First-principles data

r²SCAN gives Li2SnTeO6 (Pnn2) (remark: signs depend on the cell's orientation) a Pockels coefficient (r13) of 0.75 pm/V, a Pockels coefficient (r51) of 0.73 pm/V, a Pockels coefficient (r42) of -0.52 pm/V, a Pockels coefficient (r23) of -0.33 pm/V and a Pockels coefficient (r33) of 0.18 pm/V.